First-principles data

Q: What does r²SCAN give for Ag2Pt3HfSe6 (Cm, No. 8)?
A: The average volume per atom is 21.2 Å^3/atom.

Task: estimate the r²SCAN result for the (001) surface of CeNbRu2 (P4/mmm, No. 123).
Answer: surface energy γ 1.15 J/m^2

Task: estimate the r2SCAN+U+rVV10 result for the (010) surface of La2Cu2O5 (Cmcm, No. 63).
Answer: IP 6.02 eV

Q: What does vdW-DF3-opt2 give for Ga(OH)2F (P-1, No. 2)?
A: The theoretical E_gap is 3.97 eV.

Task: estimate the an optimally tuned hybrid with spin-orbit coupling result for Ba3In4O9 (R32).
Answer: theoretical E_gap 3.63 eV

Q: What does r²SCAN give for AlTaN2 (P63/mmc, No. 194)?
A: The formation enthalpy is -1.40 eV atom⁻¹.

Q: What does r2SCAN+U give for Fe7CrW12O48 (R3) (remark: the magnetic order is undecided)?
A: The net magnetization is 0.03 Bohr magnetons per atom.

Q: What does r²SCAN give for Ti9O2N8 (P-1, No. 2)?
A: The average volume per atom is 9.8 Å^3/atom.

Task: estimate the r²SCAN result for the (010) surface of LaNiSn2 (Cmcm, No. 63) (slab: large).
Answer: r²SCAN adsorption energy of H -0.23 eV, *CO adsorption energy ΔE from r2SCAN -0.75 eV and atomic hydrogen adsorption energy minus CO adsorption energy from the r²SCAN meta-GGA 0.51 eV

Q: What does r2SCAN+rVV10 give for NaBiS2 (I41/amd, No. 141)?
A: The net magnetization is 0.00 Bohr magnetons per atom.

Task: estimate the r²SCAN result for Co8Mn7CrS16 (P2, No. 3).
Answer: average volume per atom 19.4 Å^3/atom

Task: estimate the r²SCAN result for TmNi2Ge2 (I4/mmm, No. 139).
Answer: bulk modulus K 135 GPa

Task: estimate the r²SCAN result for GdSn22TaO48 (Cmm2, No. 35) (remark: the magnetic order is undecided).
Answer: largest atomic magnetic moment 6.81 μ_B, magnetisation μ_0M 0.09 T and energy change from FM to the most stable non-FM ordering 0.0 meV per magnetic atom

Task: estimate the HSE result for RuGa2 (Fddd, No. 70).
Answer: net magnetization 0.00 Bohr magnetons per atom

Q: What does r²SCAN give for TlPaHf23Si7O64 (P1, No. 1)?
A: The ρ is 9.24 g/cc, the signed distance to the hull of all other phases (positive above) is 76 meV per atom and the cohesive energy of the solid is 7.36 eV atom⁻¹.

Task: estimate the r2SCAN+rVV10 result for Mg18GeSe6S13 (R-3).
Answer: bulk modulus K 76 GPa

Task: estimate the r²SCAN result for La32CTe23 (I-4, No. 82).
Answer: net magnetization 0.00 Bohr magnetons per atom

Q: What does r²SCAN give for BaMg2PtCu (P4/nmm, No. 129)?
A: The elastic shear modulus is 15 GPa and the elastic modulus is 40 GPa.

Task: estimate the LAK result for BeSiP2 (I-42d, No. 122).
Answer: formation enthalpy -0.45 eV atom⁻¹

Q: What does r2SCAN+rVV10 give for cubic Cs2TlAgCl6?
A: The net magnetization is 0.00 Bohr magnetons per atom.

Q: What does r2SCAN+rVV10 give for Zn4P2BrCl (I-42m, No. 121)?
A: The theoretical smallest direct gap is 2.32 eV.

Task: estimate the DD-r2SCANH with spin-orbit coupling result for Mg5Zn7O12 (Pm, No. 6).
Answer: theoretical E_gap 5.01 eV

Q: What does r²SCAN give for Cr3SnC6SbTe2 (P21/m, No. 11)?
A: The ρ is 4.95 g/cc, the signed distance to the hull of all other phases (positive above) is 65 meV per atom, the cohesive energy of the solid is 5.20 eV atom⁻¹ and the N(E_F) is 0.25 per eV per atom.

Q: What does optB86b-vdW give for InSiS3 (P-31m, No. 162)?
A: The net magnetization is 0.00 Bohr magnetons per atom.